Simulation summary

[r²SCAN+rVV10] monoclinic C10H14CoN8O2 in C2/m: average volume of cobalt atoms by Bader partitioning = 8.8 Å^3, average volume of carbon atoms by Bader partitioning = 8.1 Å^3, average volume of oxygen atoms by Bader partitioning = 15.7 Å^3, average volume of nitrogen atoms by Bader partitioning = 16.4 Å^3, average volume of hydrogen atoms by Bader partitioning = 6.5 Å^3
[r²SCAN+rVV10] monoclinic PdIBr in P21/c: average volume of palladium atoms by Bader partitioning = 18.5 Å^3, average volume of iodine atoms by Bader partitioning = 36.4 Å^3, average volume of bromine atoms by Bader partitioning = 31.5 Å^3
[r2SCAN meta-GGA] monoclinic Sn6Pd2Ni in P21/c: average volume of nickel atoms by Bader partitioning = 14.4 Å^3, average volume of palladium atoms by Bader partitioning = 20.4 Å^3, average volume of tin atoms by Bader partitioning = 22.7 Å^3
[r2SCAN meta-GGA] Rb2GdYO4 in P-3m1: average volume of rubidium atoms by Bader partitioning = 23.2 Å^3, average volume of gadolinium atoms by Bader partitioning = 14.9 Å^3, average volume of yttrium atoms by Bader partitioning = 13.0 Å^3, average volume of oxygen atoms by Bader partitioning = 16.2 Å^3
[r2SCAN meta-GGA] CaH4As2O8 in P-1: average volume of calcium atoms by Bader partitioning = 12.1 Å^3, average volume of hydrogen atoms by Bader partitioning = 1.5 Å^3, average volume of arsenic atoms by Bader partitioning = 7.8 Å^3, average volume of oxygen atoms by Bader partitioning = 16.2 Å^3
[r2SCAN meta-GGA] trigonal Ga2Ru3Pa in P-3m1: average volume of protactinium atoms by Bader partitioning = 17.5 Å^3, average volume of ruthenium atoms by Bader partitioning = 17.2 Å^3, average volume of gallium atoms by Bader partitioning = 12.7 Å^3
[r2SCAN meta-GGA] monoclinic La5SrN6 in C2/m: average volume of strontium atoms by Bader partitioning = 17.7 Å^3, average volume of lanthanum atoms by Bader partitioning = 19.9 Å^3, average volume of nitrogen atoms by Bader partitioning = 17.4 Å^3
[r²SCAN+rVV10] monoclinic UHg3Se2Cl6 in C2/m: average volume of mercury atoms by Bader partitioning = 26.4 Å^3, average volume of uranium atoms by Bader partitioning = 18.8 Å^3, average volume of selenium atoms by Bader partitioning = 27.9 Å^3, average volume of chlorine atoms by Bader partitioning = 31.0 Å^3
[r2SCAN meta-GGA] hexagonal Al3DyC3 in P63/mmc: average volume of dysprosium atoms by Bader partitioning = 14.0 Å^3, average volume of aluminum atoms by Bader partitioning = 4.5 Å^3, average volume of carbon atoms by Bader partitioning = 20.0 Å^3
[r2SCAN meta-GGA] orthorhombic Hg2K3 in Immm: average volume of potassium atoms by Bader partitioning = 29.0 Å^3, average volume of mercury atoms by Bader partitioning = 61.3 Å^3
[r2SCAN meta-GGA] Ba4Nb2TeO12 in R3m: average volume of barium atoms by Bader partitioning = 21.8 Å^3, average volume of niobium atoms by Bader partitioning = 9.4 Å^3, average volume of tellurium atoms by Bader partitioning = 8.7 Å^3, average volume of oxygen atoms by Bader partitioning = 13.4 Å^3
[r2SCAN meta-GGA] cubic IrK3H6 in Fm-3m: average volume of potassium atoms by Bader partitioning = 21.0 Å^3, average volume of iridium atoms by Bader partitioning = 21.6 Å^3, average volume of hydrogen atoms by Bader partitioning = 10.0 Å^3
[r2SCAN meta-GGA] D019 Ir3W in P63/mmc: average volume of tungsten atoms by Bader partitioning = 12.0 Å^3, average volume of iridium atoms by Bader partitioning = 15.3 Å^3
[r2SCAN meta-GGA] monoclinic Ba4GaCN5 in P21/c: average volume of barium atoms by Bader partitioning = 25.6 Å^3, average volume of gallium atoms by Bader partitioning = 13.6 Å^3, average volume of carbon atoms by Bader partitioning = 6.8 Å^3, average volume of nitrogen atoms by Bader partitioning = 18.8 Å^3
[r2SCAN meta-GGA] MgAlSi in P4/nmm: average volume of magnesium atoms by Bader partitioning = 7.0 Å^3, average volume of aluminum atoms by Bader partitioning = 9.2 Å^3, average volume of silicon atoms by Bader partitioning = 37.4 Å^3
[r2SCAN meta-GGA] orthorhombic In6Mg6La in Immm: average volume of lanthanum atoms by Bader partitioning = 26.6 Å^3, average volume of magnesium atoms by Bader partitioning = 7.9 Å^3, average volume of indium atoms by Bader partitioning = 39.9 Å^3
[r2SCAN meta-GGA] BiSc2TeO8 in Cmmm: average volume of bismuth atoms by Bader partitioning = 15.6 Å^3, average volume of scandium atoms by Bader partitioning = 8.6 Å^3, average volume of tellurium atoms by Bader partitioning = 8.5 Å^3, average volume of oxygen atoms by Bader partitioning = 13.8 Å^3
[r2SCAN meta-GGA] monoclinic Na4O6 in Cc: average volume of sodium atoms by Bader partitioning = 8.0 Å^3, average volume of oxygen atoms by Bader partitioning = 14.3 Å^3
[r2SCAN meta-GGA] monoclinic Au2PtBa6 in P21/c: average volume of barium atoms by Bader partitioning = 42.2 Å^3, average volume of platinum atoms by Bader partitioning = 43.1 Å^3, average volume of gold atoms by Bader partitioning = 51.5 Å^3
[r²SCAN+rVV10] rhombohedral TlCsIBr in R3m: average volume of cesium atoms by Bader partitioning = 39.6 Å^3, average volume of thallium atoms by Bader partitioning = 33.9 Å^3, average volume of iodine atoms by Bader partitioning = 55.1 Å^3, average volume of bromine atoms by Bader partitioning = 44.0 Å^3
[r²SCAN+rVV10] triclinic C6H7NO2 in P-1: average volume of carbon atoms by Bader partitioning = 9.1 Å^3, average volume of hydrogen atoms by Bader partitioning = 4.8 Å^3, average volume of oxygen atoms by Bader partitioning = 16.0 Å^3, average volume of nitrogen atoms by Bader partitioning = 14.6 Å^3
[r²SCAN+rVV10] monoclinic C8H14N2O9Sr in C2/c: average volume of strontium atoms by Bader partitioning = 16.7 Å^3, average volume of carbon atoms by Bader partitioning = 6.4 Å^3, average volume of oxygen atoms by Bader partitioning = 17.2 Å^3, average volume of nitrogen atoms by Bader partitioning = 11.2 Å^3, average volume of hydrogen atoms by Bader partitioning = 4.1 Å^3
[r²SCAN+rVV10] monoclinic ThAu2K2Te4 in C2/m: average volume of potassium atoms by Bader partitioning = 22.4 Å^3, average volume of gold atoms by Bader partitioning = 27.1 Å^3, average volume of thorium atoms by Bader partitioning = 22.7 Å^3, average volume of tellurium atoms by Bader partitioning = 42.4 Å^3
[r2SCAN meta-GGA] tetragonal In4Sr9 in I4/m: average volume of strontium atoms by Bader partitioning = 26.8 Å^3, average volume of indium atoms by Bader partitioning = 68.2 Å^3
[r²SCAN+rVV10] Cs2As3 in Fmmm: average volume of cesium atoms by Bader partitioning = 40.8 Å^3, average volume of arsenic atoms by Bader partitioning = 36.3 Å^3
[r2SCAN meta-GGA] orthorhombic Zn9Cu2Y3 in Immm: average volume of yttrium atoms by Bader partitioning = 15.8 Å^3, average volume of copper atoms by Bader partitioning = 16.1 Å^3, average volume of zinc atoms by Bader partitioning = 17.6 Å^3
[r2SCAN meta-GGA] triclinic MnLaN3 in P-1: average volume of lanthanum atoms by Bader partitioning = 19.4 Å^3, average volume of manganese atoms by Bader partitioning = 10.3 Å^3, average volume of nitrogen atoms by Bader partitioning = 12.7 Å^3
[r2SCAN meta-GGA] orthorhombic CuNiZr in Cmcm: average volume of zirconium atoms by Bader partitioning = 14.1 Å^3, average volume of nickel atoms by Bader partitioning = 16.0 Å^3, average volume of copper atoms by Bader partitioning = 14.1 Å^3
[r2SCAN meta-GGA] rhombohedral Zn3Sc4Ge in R-3m: average volume of scandium atoms by Bader partitioning = 12.2 Å^3, average volume of zinc atoms by Bader partitioning = 23.2 Å^3, average volume of germanium atoms by Bader partitioning = 28.8 Å^3
[r2SCAN meta-GGA] rhombohedral Au8PdCa3 in R3m: average volume of calcium atoms by Bader partitioning = 13.8 Å^3, average volume of palladium atoms by Bader partitioning = 22.3 Å^3, average volume of gold atoms by Bader partitioning = 22.5 Å^3
[r²SCAN+rVV10] trigonal ordered CsDySe1.5S0.5 in P3m1: average volume of cesium atoms by Bader partitioning = 36.0 Å^3, average volume of dysprosium atoms by Bader partitioning = 16.5 Å^3, average volume of selenium atoms by Bader partitioning = 36.2 Å^3, average volume of sulfur atoms by Bader partitioning = 32.9 Å^3
[r²SCAN+rVV10] orthorhombic CH5NTeZn in Pbca: average volume of nitrogen atoms by Bader partitioning = 13.2 Å^3, average volume of hydrogen atoms by Bader partitioning = 5.6 Å^3, average volume of zinc atoms by Bader partitioning = 15.7 Å^3, average volume of carbon atoms by Bader partitioning = 9.1 Å^3, average volume of tellurium atoms by Bader partitioning = 43.3 Å^3